Computed values

* a-InGaZnO₄ (low density, 4.75 g/cc), O atom (neighbours Ga at 1.84 Å (which has 4 O), Ga at 1.90 Å (4 O), In at 2.11 Å (4 O); 2.3 Å from the defect) at an O vacancy (charge +2; the missing O was bonded to 1 In and 2 Ga; nearest metals In at 2.5 Å, Ga at 2.6 Å, Ga at 2.8 Å, Zn at 3.3 Å and Zn at 3.3 Å): r2SCAN (remark: such values missed their lab check; a learned potential made the glass) quadrupole coupling C_Q of ¹⁷O 6.26 MHz, field-gradient asymmetry η 0.19
* amorphous form of Ga₂O₃, O atom (bonded to 3 Ga; 3.95 Å from the defect) at interstitial H (charge -1; as a hydroxyl; nearest metals Ga at 2.4 Å, Ga at 2.7 Å, Ga at 2.8 Å, Ga at 2.9 Å and Ga at 3.1 Å): LAK on r2SCAN geometries (remark: such values missed their lab check; a learned potential made the glass; metals trap two of the electrons, and in HSE06 such forms are almost never as stable as charge +1) quadrupole coupling C_Q of ¹⁷O 4.73 MHz
* a-InGaZnO (In:Ga:Zn = 2:1:1), O atom (of a hydroxyl; neighbours In at 2.13 Å (which has 5 O), In at 2.13 Å (6 O), In at 2.53 Å (3 O); H at 1.005 Å; 1.0 Å from the defect) at interstitial H (charge -1; as a hydroxyl; nearest metals In at 2.6 Å, In at 2.6 Å, Ga at 2.6 Å, In at 3.0 Å and In at 3.1 Å): r2SCAN (remark: such values missed their lab check; a learned potential made the glass; it may ionize in a larger cell; metals trap two of the electrons, and in HSE06 such forms are almost never as stable as charge +1; includes a lasting rearrangement of the glass) quadrupole coupling C_Q of ¹⁷O -3.92 MHz, field-gradient asymmetry η 0.42
* a-InGaZnO (In:Ga:Zn = 1:1:2), O atom (bonded to 2 In and 1 Ga; 2.74 Å from the defect) at interstitial H (charge -1; as a hydroxyl; nearest metals Zn at 2.6 Å, Zn at 2.6 Å, Ga at 2.6 Å, Ga at 2.6 Å and In at 2.9 Å): HSE06 on r2SCAN geometries (remark: such values missed their lab check; a learned potential made the glass; metals trap two of the electrons, and in HSE06 such forms are almost never as stable as charge +1; includes a lasting rearrangement of the glass) quadrupole coupling C_Q of ¹⁷O 3.78 MHz
* amorphous In-Ga-Zn oxide (In:Ga:Zn = 1:3:6), O atom (bonded to 1 Ga and 2 Zn at 1.81 to 1.97 Å), defect-free, quenched sample 3: LAK on r2SCAN geometries (remark: such values missed their lab check; a learned potential made the glass) quadrupole coupling C_Q of ¹⁷O 4.95 MHz
* amorphous In-Ga oxide (In:Ga = 1:1), O atom (bonded to 2 In and 2 Ga at 1.88 to 2.31 Å), defect-free, quenched sample 2: r2SCAN (remark: such values missed their lab check; a learned potential made the glass) quadrupole coupling C_Q of ¹⁷O -2.82 MHz, field-gradient asymmetry η 0.59